Simulation summary

CaSnSe2 [I41/amd]; HSE06; net magnetic moment μ: 0.00 μB per atom
MgRhAl4 [Pmma], spin-orbit: if heavy; r²SCAN; ρ(300 K) for 8 nm × 8 nm wire (r2SCAN, SOC-corrected where applicable): 23.3 μΩ·cm
ordered Hg<sub>0.5</sub>Cd<sub>1.5</sub>InAsS<sub>2</sub> [#1]; HSE06; net magnetic moment μ: 0.00 μB per atom
ordered Cd<sub>0.5</sub>Zn<sub>0.5</sub>P<sub>2</sub> [#7]; r²SCAN; bulk modulus K: 68 GPa
MgMo<sub>3</sub>Te<sub>4</sub>I<sub>4</sub> [#160], (01-12) facet; r2SCAN+rVV10; γ<sub>surf</sub>: 0.32 J/m²
CaLuB<sub>3</sub>O<sub>7</sub> [#35]; r²SCAN; bulk modulus K: 203 GPa
NaCoGe2O6 [P-31m], temperature: 300; r²SCAN; max. principal κ<sub>L</sub> (300 K, BTE, r2SCAN): 22.04 W/(m K); κ<sub>L</sub> (avg., isotopically pure, 300 K, r2SCAN-BTE): 15.64 W/(m K); Γ<sub>4ph</sub>/Γ<sub>total</sub> of heat-carrying phonons at 300 K (r2SCAN, BTE): 11.1 %; r2SCAN BTE mean free path Λ<sub>50</sub> at 50% thermal conductivity accumulation at 300 K: 36.8 nm; κ<sub>lat</sub> along the a axis at 300 K from the phonon Boltzmann equation in r2SCAN: 22.04 W/(m K); b-axis lattice thermal conductivity at 300 K from the Boltzmann transport equation with r2SCAN: 22.04 W/(m K)
orthorhombic Cd₃HgAs₂Br₂ [Pmma]; r2SCAN+rVV10; electron density-of-states effective mass: 0.17 m_0; density of states effective mass of holes m<sub>dh</sub>: 1.62 m_0; minimum energy separation to the next conduction band for states near the CBM: 0.98 eV; minimum directional electron effective mass: 0.12 m_0; electron effective mass in the heaviest direction: 0.26 m_0; energy separation between the CBM and the opposite-spin conduction band edge: 0.00 eV